1. clean (100) surface of germanium with p(2×2) ordering of buckled dimers, surface Ge atom (bonded to 2 Ge, and to N of the adsorbate; 0.2 Å above the adsorbate-free surface's top heavy atom) beside reacted NH (inserted into a surface Ge-Ge bond), adsorbed at an areal density of 0.78/nm²: r2SCAN ΔSCF on r2SCAN+rVV10 geometries (remark: a 3p hole stands in for the 3d one; other products may be lower) binding energy E<sub>b</sub> of the germanium 3d5/2 level with respect to the vacuum level of the surface without adsorbates (calibrated to one measured line) 33.67 eV, Ge 3d5/2 binding energy shift relative to the substrate peak -0.13 eV, initial-state Ge 3d5/2 chemical shift referenced to the substrate signal -0.33 eV, final-state component of the Ge 3d5/2 CLS (referenced to the substrate line) 0.20 eV